Computed values

Task: estimate the DFT-PBEsol result for ordered Hg$_{0.4}$Zn$_{0.6}$S in #160 (uniaxially strained by +2% along [11$\bar{2}$0], zero transverse strain) (remark: without LO-TO splitting).
Answer: top optical phonon 326 cm⁻¹

Task: estimate the DFT-PBEsol result for Y$_2$NS in #160.
Answer: lowest optical phonon at the zone centre (negative if imaginary) 152.1 cm⁻¹, resistivity from phonons at 300 K (in the basal plane) 27.35 μΩ cm, resistivity from phonons at 300 K (along c) 131.9 μΩ cm, electron-phonon coupling constant λ 0.373 and electrons' mean free path at 300 K 5.119 nm

Q: What does DFT (LDA) give for Hg$_3$Sb$_2$Br$_2$ in #2?
A: The energy of formation is -0.3 eV per atom.

Q: What does DFT-PBEsol give for ScRbSe$_2$ in #166?
A: The highest zone-centre vibration of the computed cell is 270.3 cm⁻¹.